Crystal	Space group	System	Functional	Result
NbMoS₂Se₂	Imm2	N_S defect (next to 3 Nb), substituted fraction x = 1/8	rVV10	average DOS within approximately ±0.4 eV of the Fermi level 0.321 states/eV per atom
MoZr₃O₈	C222	-	DFT-r2SCAN	average DOS within approximately ±0.4 eV of the Fermi level 0.248 states/eV per atom; spin polarization near the Fermi level 99.77 %; largest atomic spin magnetic moment 1.669 μ_B